Formula  Symmetry  System  Functional  Remark  Result  observed
tetragonal RuTl₂  I4₁/amd  -  GGA-PBEsol  -  average DOS within approximately ±0.2 eV of the Fermi level 0.674 states/eV per atom  -
cubic AlPt₃  Pm3̄m  -  r2SCAN meta-GGA  -  average DOS within approximately ±0.2 eV of the Fermi level 0.651 states/eV per atom; mean Fermi velocity ⟨vF⟩ 4.017 10⁵ m/s  -
orthorhombic PtPdSi₂  Pmn2₁  +2.4% (100) biaxial strain, out-of-plane dimension fixed  GGA-PBEsol  -  average DOS within approximately ±0.2 eV of the Fermi level 0.254 states/eV per atom; strain energy per atom 19.41 meV atom⁻¹; mean in-plane stress (negative in compression) 8.497 GPa  -
rhombohedral PbSiSe₃  R3m  -  LDA (VWN)  -  average DOS within approximately ±0.2 eV of the Fermi level 0.246 states/eV per atom  -
NiAs-type chromium monotelluride  -  (112̄0) in-plane biaxial strain of -2.4%  GGA-PBEsol  -  average DOS within approximately ±0.2 eV of the Fermi level 0.696 states/eV per atom; near-EF spin polarization 36.41 %; maximum site-projected spin moment 2.855 μB; strain energy per atom 6.290 meV atom⁻¹; mean in-plane stress (negative in compression) -2.118 GPa  unstrained CrTe (NiAs type, P63/mmc): ordered moment 2.45 μB (for Cr)
Ti₃C₂ MXene  P6₃/mmc  at 8 GPa  PW91  doubtful  average DOS within approximately ±0.2 eV of the Fermi level 0.280 states/eV per atom  -
CaF2-type cobalt disilicide  -  +1.5% [001]/[110] shear strain  GGA-PBEsol  -  average DOS within approximately ±0.2 eV of the Fermi level 0.353 states/eV per atom; mean Fermi velocity ⟨vF⟩ 7.300 10⁵ m/s  -
MgSiAs2  R-3m  +2% biaxial strain in the (0001) plane  rSCAN  -  average DOS within approximately ±0.2 eV of the Fermi level 0.437 states/eV per atom; mean Fermi velocity ⟨vF⟩ 5.744 10⁵ m/s; strain energy per atom 8.025 meV atom⁻¹; mean in-plane stress (negative in compression) 3.170 GPa  -